DFT-PBEsol run on tetragonal Zr2CN in P4/mmm, No. 123, oxygen on the carbon site (OC), 1/8 substitution (remark: doubtful) finished: energy of substitution = -3.7 eV
DFT-PBE run on tetragonal NbRuAl2 intermetallic in I-4m2, No. 119, platinum on the ruthenium site (PtRu), 1/8 substitution (remark: doubtful: it includes the strain energy of another functional's geometry) finished: energy of substitution = -0.5 eV
DFT-PBE run on tetragonal CsOs2O6 (cesium osmium oxide) in I41/amd, No. 141, potassium on the cesium site (KCs), 1/4 substitution finished: energy of substitution = 0.2 eV
PW91 run on tetragonal HfZr4N5 (hafnium zirconium nitride) in I4/m, No. 87, carbon on the nitrogen site (CN) (next to 2 Hf and 4 Zr), 1/20 substitution (remark: doubtful: it includes the strain energy of another functional's geometry) finished: energy of substitution = 1.6 eV
WC run on monoclinic Cd2Zn3O5 (cadmium zinc oxide) in Cm, No. 8, chlorine on the oxygen site (ClO) (site 2 of 5), 1/15 substitution (remark: doubtful: it includes the strain energy of another functional's geometry) finished: energy of substitution = 1.2 eV
DFT-PBE run on CuPt-ordered AlGaAs2, silicon on the gallium site (SiGa), 1/7 substitution finished: energy of substitution = 1.4 eV
WC run on orthorhombic GeSiO4 in C2221, No. 20, phosphorus on the oxygen site (PO) (site 1 of 2), 1/16 substitution (remark: doubtful: it includes the strain energy of another functional's geometry) finished: energy of substitution = 5.2 eV
DFT-PBEsol run on rutile VO2 in P42/mnm, No. 136, bismuth on the vanadium site (Bi_V), 1/8 substitution finished: energy of substitution = 4.8 eV